Relaxed structures from a DFT study of AlH(Me-amd) adsorbed on Al/Cu-terminated θ-CuAl2(101)

They can include metastable forms and reference structures, such as a clean host or a free molecule. Learned potentials proposed many of the starting structures, and made any amorphous part.

A slab (Al49C4Cu24H10N2), relaxed in rev-vdW-DF2 with the first 30 atoms held:
89
Lattice="12.0884 0 0 -3.0221 11.6434 0 0 0 25" pbc="T T F"
Al 3.979 2.763 6
Al 10.023 2.763 6
Al 0.957 6.644 6
Al 7.001 6.644 6
Al -2.065 10.525 6
Al 3.979 10.525 6
Cu 0 1.254 6.348
Cu 6.044 1.254 6.348
Cu 3.022 5.135 6.348
Cu 9.066 5.135 6.348
Cu 0 9.016 6.348
Cu 6.044 9.016 6.348
Al 0.957 3.626 6.696
Al 7.001 3.626 6.696
Al 3.979 7.507 6.696
Al 10.023 7.507 6.696
Al 0.957 11.388 6.696
Al 7.001 11.388 6.696
Al 2.065 1.235 7.896
Al 8.11 1.235 7.896
Al -0.957 5.116 7.896
Al 5.088 5.116 7.896
Al 2.065 8.997 7.896
Al 8.11 8.997 7.896
Cu 3.022 3.607 8.244
Cu 9.066 3.607 8.244
Cu 0 7.488 8.244
Cu 6.044 7.488 8.244
Cu 3.022 11.369 8.244
Cu 9.066 11.369 8.244
Al 5.08 2.098 8.576
Al 11.11 2.084 8.586
Al 2.036 5.956 8.572
Al 8.096 5.963 8.591
Al -0.97 9.836 8.591
Al 5.058 9.843 8.588
Al 3.998 7.424 9.716
Al 0.949 11.371 9.712
Al 0.967 3.575 9.755
Al 7.023 3.562 9.766
Al 10.04 7.434 9.77
Al 7.006 11.328 9.751
Cu 9.057 2.036 10.146
Cu 2.997 2.06 10.122
Cu 6.038 5.908 10.145
Cu 9.044 9.799 10.14
Cu -0.017 5.907 10.155
Cu 2.99 9.82 10.181
Al 0.952 0.509 10.478
Al 7.012 0.501 10.498
Al 3.989 4.362 10.511
Al 10.039 4.356 10.508
Al 0.972 8.211 10.505
Al 7.038 8.223 10.499
Al 5.036 1.992 11.628
Al 2.021 5.841 11.647
Al 5.072 9.735 11.579
Al -1 9.774 11.57
Al 11.069 1.982 11.662
Al 8.067 5.864 11.656
Cu 3.071 8.126 11.947
Cu 9.081 0.407 12.032
Cu 3.03 0.465 11.978
Cu 6.071 4.288 12.038
Cu 9.11 8.187 12.043
Cu 0.026 4.284 12.054
Al 7.7 2.487 12.349
Al -1.379 6.353 12.349
Al 4.69 6.362 12.34
Al 1.629 10.267 12.271
Al 7.698 10.257 12.331
Al 1.633 2.466 12.354
Al 3.627 0.482 14.263
N 1.813 10.45 14.322
H 3.861 10.93 14.271
H 1.366 7.768 14.642
H 3.54 9.25 14.764
H -1.961 9.303 14.945
C 3.182 10.288 14.851
C 0.784 9.783 14.998
N -0.261 10.564 15.102
H 4.087 1.516 15.386
C 0.911 8.37 15.447
H -2.267 10.968 15.494
C -1.567 10.126 15.567
H -0.059 7.939 15.72
H 3.221 10.608 15.905
H 1.584 8.305 16.318
H -1.525 9.795 16.616

A slab (Al49C4Cu24H10N2), relaxed in rev-vdW-DF2 with the first 30 atoms held:
89
Lattice="12.0884 0 0 -3.0221 11.6434 0 0 0 25" pbc="T T F"
Al 3.979 2.763 6
Al 10.023 2.763 6
Al 0.957 6.644 6
Al 7.001 6.644 6
Al -2.065 10.525 6
Al 3.979 10.525 6
Cu 0 1.254 6.348
Cu 6.044 1.254 6.348
Cu 3.022 5.135 6.348
Cu 9.066 5.135 6.348
Cu 0 9.016 6.348
Cu 6.044 9.016 6.348
Al 0.957 3.626 6.696
Al 7.001 3.626 6.696
Al 3.979 7.507 6.696
Al 10.023 7.507 6.696
Al 0.957 11.388 6.696
Al 7.001 11.388 6.696
Al 2.065 1.235 7.896
Al 8.11 1.235 7.896
Al -0.957 5.116 7.896
Al 5.088 5.116 7.896
Al 2.065 8.997 7.896
Al 8.11 8.997 7.896
Cu 3.022 3.607 8.244
Cu 9.066 3.607 8.244
Cu 0 7.488 8.244
Cu 6.044 7.488 8.244
Cu 3.022 11.369 8.244
Cu 9.066 11.369 8.244
Al 5.062 2.101 8.565
Al 11.093 2.073 8.592
Al 2.034 5.954 8.582
Al 8.087 5.964 8.575
Al 5.036 9.834 8.582
Al -0.938 9.85 8.632
Al 7.013 3.584 9.744
Al 3.999 7.42 9.724
Al 7.008 11.324 9.748
Al 0.958 3.566 9.753
Al 10.037 7.436 9.758
Al 0.995 11.38 9.799
Cu 2.98 2.055 10.139
Cu -0.022 5.916 10.149
Cu 6.034 5.911 10.148
Cu 9.06 9.798 10.128
Cu 9.034 2.032 10.169
Cu 2.967 9.837 10.237
Al 6.992 0.558 10.385
Al 0.937 0.507 10.486
Al 4 4.386 10.476
Al 10.016 4.365 10.497
Al 0.957 8.247 10.52
Al 7.103 8.187 10.488
Al 5.136 9.661 11.473
Al 5.019 2.031 11.586
Al 11.079 2.002 11.636
Al 2.02 5.826 11.621
Al -1.005 9.792 11.636
Al 8.056 5.848 11.664
Cu 2.979 0.435 12.008
Cu 0.01 4.288 12.033
Cu 6.076 4.29 12.042
Cu 3.095 8.107 11.96
Cu 9.125 8.173 12.044
Cu 9.12 0.397 12.064
Al 7.663 2.463 12.335
Al -1.409 6.322 12.321
Al 7.788 10.268 12.319
Al 1.645 2.508 12.36
Al 4.687 6.325 12.368
Al 1.621 10.285 12.488
H 5.471 0.038 13.164
Al 4.106 11.514 13.269
H 0.192 8.329 13.776
N 1.987 9.335 14.184
C 0.93 8.395 14.588
H 1.315 7.379 14.764
N 4.041 10.325 14.757
C 3.041 9.465 15.014
H 5.989 10.984 15.147
H 0.395 8.745 15.486
H 5.71 9.302 15.628
C 5.25 10.302 15.593
H 3.386 7.549 15.9
C 3.119 8.572 16.222
H 5.053 10.65 16.619
H 2.152 8.508 16.733
H 3.869 8.908 16.941

A slab (Al49C4Cu24H10N2), relaxed in rev-vdW-DF2 with the first 30 atoms held:
89
Lattice="12.0884 0 0 -3.0221 11.6434 0 0 0 25" pbc="T T F"
Al 3.979 2.763 6
Al 10.023 2.763 6
Al 0.957 6.644 6
Al 7.001 6.644 6
Al -2.065 10.525 6
Al 3.979 10.525 6
Cu 0 1.254 6.348
Cu 6.044 1.254 6.348
Cu 3.022 5.135 6.348
Cu 9.066 5.135 6.348
Cu 0 9.016 6.348
Cu 6.044 9.016 6.348
Al 0.957 3.626 6.696
Al 7.001 3.626 6.696
Al 3.979 7.507 6.696
Al 10.023 7.507 6.696
Al 0.957 11.388 6.696
Al 7.001 11.388 6.696
Al 2.065 1.235 7.896
Al 8.11 1.235 7.896
Al -0.957 5.116 7.896
Al 5.088 5.116 7.896
Al 2.065 8.997 7.896
Al 8.11 8.997 7.896
Cu 3.022 3.607 8.244
Cu 9.066 3.607 8.244
Cu 0 7.488 8.244
Cu 6.044 7.488 8.244
Cu 3.022 11.369 8.244
Cu 9.066 11.369 8.244
Al 5.088 2.098 8.589
Al 11.112 2.086 8.586
Al 8.078 5.948 8.584
Al 2.073 5.96 8.623
Al -0.988 9.839 8.592
Al 5.084 9.863 8.584
Al 4.005 7.481 9.721
Al 10.005 7.458 9.732
Al 0.956 11.341 9.744
Al 0.964 3.558 9.76
Al 7.006 3.595 9.832
Al 7.021 11.337 9.761
Cu 2.999 2.038 10.132
Cu 0.001 5.924 10.121
Cu 2.987 9.819 10.119
Cu 9.05 2.05 10.151
Cu 6.08 5.918 10.212
Cu 9.033 9.804 10.157
Al 0.944 0.503 10.512
Al 7.019 0.477 10.466
Al 3.991 4.384 10.517
Al 7.031 8.195 10.507
Al 0.943 8.278 10.483
Al 10.011 4.409 10.556
Al 5.015 1.958 11.619
Al 11.094 2.03 11.626
Al 5.013 9.75 11.625
Al 2.069 5.925 11.7
Al -1.015 9.766 11.655
Al 8.134 5.809 11.824
Cu 3.019 0.42 12.026
Cu 9.104 0.407 12.027
Cu 0.054 4.349 12.034
Cu 2.997 8.22 11.977
Cu 9.079 8.214 12.071
Cu 5.918 4.306 12.185
Al 7.61 2.404 12.303
Al 1.664 2.523 12.34
Al -1.157 6.606 12.258
Al 4.864 6.669 12.264
Al 7.643 10.196 12.343
Al 1.659 10.298 12.339
N 7.746 5.689 13.788
C 6.274 5.449 13.934
N 5.76 6.903 13.925
Al 7.613 7.646 14.011
H 8.587 3.798 14.337
H 9.694 5.189 14.389
C 8.657 4.876 14.595
H 4.597 8.394 14.83
C 4.901 7.359 15.046
H 6.285 3.654 15.133
H 3.981 6.759 15.137
H 4.761 4.544 15.174
C 5.854 4.663 15.159
H 7.885 8.137 15.512
H 8.466 4.991 15.673
H 5.439 7.349 16.005
H 6.16 5.147 16.105

A slab (Al49C4Cu24H10N2), relaxed in rev-vdW-DF2 with the first 30 atoms held:
89
Lattice="12.0884 0 0 -3.0221 11.6434 0 0 0 25" pbc="T T F"
Al 3.979 2.763 6
Al 10.023 2.763 6
Al 0.957 6.644 6
Al 7.001 6.644 6
Al -2.065 10.525 6
Al 3.979 10.525 6
Cu 0 1.254 6.348
Cu 6.044 1.254 6.348
Cu 3.022 5.135 6.348
Cu 9.066 5.135 6.348
Cu 0 9.016 6.348
Cu 6.044 9.016 6.348
Al 0.957 3.626 6.696
Al 7.001 3.626 6.696
Al 3.979 7.507 6.696
Al 10.023 7.507 6.696
Al 0.957 11.388 6.696
Al 7.001 11.388 6.696
Al 2.065 1.235 7.896
Al 8.11 1.235 7.896
Al -0.957 5.116 7.896
Al 5.088 5.116 7.896
Al 2.065 8.997 7.896
Al 8.11 8.997 7.896
Cu 3.022 3.607 8.244
Cu 9.066 3.607 8.244
Cu 0 7.488 8.244
Cu 6.044 7.488 8.244
Cu 3.022 11.369 8.244
Cu 9.066 11.369 8.244
Al 5.075 2.083 8.591
Al 11.121 2.099 8.577
Al 2.038 5.96 8.582
Al 8.086 5.957 8.569
Al -1.002 9.828 8.591
Al 5.065 9.838 8.57
Al 3.986 7.418 9.744
Al 10.048 7.428 9.728
Al 0.94 11.322 9.74
Al 7.006 11.368 9.711
Al 0.983 3.565 9.767
Al 7.016 3.586 9.753
Cu 3.019 2.037 10.141
Cu 9.039 2.075 10.124
Cu -0.002 5.914 10.146
Cu 2.981 9.811 10.141
Cu 6.037 5.905 10.157
Cu 9.044 9.837 10.224
Al 6.987 0.534 10.436
Al 0.995 0.495 10.507
Al 4 4.363 10.508
Al 10.036 4.382 10.51
Al 0.981 8.249 10.52
Al 7.103 8.181 10.491
Al 5.093 9.645 11.402
Al 11.114 2.005 11.61
Al -0.923 9.757 11.605
Al 5.019 1.988 11.677
Al 8.077 5.84 11.676
Al 2.025 5.868 11.654
Cu 9.126 0.495 11.929
Cu 3.059 0.409 12.041
Cu 0.04 4.293 12.039
Cu 9.15 8.145 11.973
Cu 3.054 8.191 12.022
Cu 6.078 4.285 12.056
Al -1.336 6.366 12.345
Al 4.671 6.369 12.34
Al 1.681 2.497 12.352
Al 7.677 2.46 12.357
Al 7.605 10.274 12.38
Al 1.831 10.417 12.39
Al 4.807 11.248 13.61
H 3.157 11.19 13.787
H -2.366 10.919 14.008
N 7.771 10.195 14.319
C 9.167 10.35 14.771
H -2.405 9.384 14.898
N 5.527 10.143 14.991
C 6.835 9.919 15.234
H 3.536 9.852 15.583
H 9.223 10.929 15.704
H 4.587 8.469 15.923
C 4.541 9.569 15.919
H 8.29 9.085 16.61
C 7.226 9.326 16.563
H 6.66 8.398 16.73
H 4.671 9.937 16.949
H 6.98 10.007 17.393

A slab (Al49C4Cu24H10N2), relaxed in rev-vdW-DF2 with the first 30 atoms held:
89
Lattice="12.0884 0 0 -3.0221 11.6434 0 0 0 25" pbc="T T F"
Al 3.979 2.763 6
Al 10.023 2.763 6
Al 0.957 6.644 6
Al 7.001 6.644 6
Al -2.065 10.525 6
Al 3.979 10.525 6
Cu 0 1.254 6.348
Cu 6.044 1.254 6.348
Cu 3.022 5.135 6.348
Cu 9.066 5.135 6.348
Cu 0 9.016 6.348
Cu 6.044 9.016 6.348
Al 0.957 3.626 6.696
Al 7.001 3.626 6.696
Al 3.979 7.507 6.696
Al 10.023 7.507 6.696
Al 0.957 11.388 6.696
Al 7.001 11.388 6.696
Al 2.065 1.235 7.896
Al 8.11 1.235 7.896
Al -0.957 5.116 7.896
Al 5.088 5.116 7.896
Al 2.065 8.997 7.896
Al 8.11 8.997 7.896
Cu 3.022 3.607 8.244
Cu 9.066 3.607 8.244
Cu 0 7.488 8.244
Cu 6.044 7.488 8.244
Cu 3.022 11.369 8.244
Cu 9.066 11.369 8.244
Al 5.059 2.075 8.578
Al 11.109 2.075 8.598
Al 8.089 5.95 8.573
Al 2.058 5.969 8.617
Al -0.993 9.835 8.6
Al 5.073 9.851 8.591
Al 7.012 3.554 9.729
Al 10.026 7.447 9.737
Al 0.96 3.569 9.754
Al 4.003 7.469 9.754
Al 0.957 11.332 9.753
Al 6.999 11.335 9.757
Cu 2.993 2.037 10.139
Cu 9.042 2.051 10.139
Cu -0.025 5.921 10.141
Cu 6.071 5.913 10.189
Cu 3.005 9.818 10.156
Cu 9.013 9.827 10.186
Al 0.943 0.51 10.508
Al 7.016 0.499 10.479
Al 3.962 4.37 10.495
Al 10.011 4.387 10.525
Al 7.027 8.231 10.47
Al 0.933 8.276 10.484
Al 11.068 2.001 11.647
Al -1.017 9.752 11.63
Al 5.002 1.918 11.662
Al 1.987 5.912 11.674
Al 5.059 9.773 11.666
Al 8.057 5.754 11.861
Cu 2.996 0.415 12.036
Cu 9.08 0.424 12.003
Cu 5.985 4.19 11.965
Cu 0.018 4.31 12.035
Cu 2.968 8.223 12.013
Cu 9.057 8.171 11.994
Al 1.682 2.55 12.326
Al 7.682 2.473 12.344
Al -1.315 6.449 12.312
Al 4.648 6.456 12.269
Al 1.642 10.308 12.356
Al 7.747 10.34 12.464
Al 6.839 7.759 13.224
H 7.444 6.141 13.529
H 0.49 0.213 13.918
N 8.086 10.436 14.386
C 9 11.506 14.801
N 6.791 8.585 14.944
H 11.489 0.734 15.217
C 7.48 9.685 15.305
H 5.532 6.999 15.476
H -2.339 11.151 15.526
C 6.011 7.865 15.955
H 5.207 8.489 16.378
H 6.639 7.488 16.778
C 7.534 10.049 16.765
H 8.024 11.009 16.937
H 6.515 10.104 17.173
H 8.069 9.274 17.336
